Computed values

interstitial C defect in the near-interface region of a SiO2/4H-SiC(11-20) stack, 0.8 Å into the amorphous SiO2 from interface 1, bonded to 1 C + 1 O at charge +2, bonded to 1 C + 1 O + 1 Si at charge 0 / HISS (remark: one site in one model; a metastable level in HSE06; the same calculation in HSE06 missed its lab check) / trap energy ET − EV for the +2/+1 transition, with EV of 4H-SiC: 2.25 eV / trap energy ET − EV for the +1/0 transition, with EV of 4H-SiC: 0.88 eV